{"compound": "Hf1 S1 Se1", "space_group": "C2/m", "system": "sheet, 1-layer", "method": "PBE+D3(BJ)", "IP [eV]": 5.78}
{"compound": "Sb2 Sn1 Te4", "space_group": "R-3m", "system": "sheet, 1-layer", "method": "rVV10", "IP [eV]": 5.11}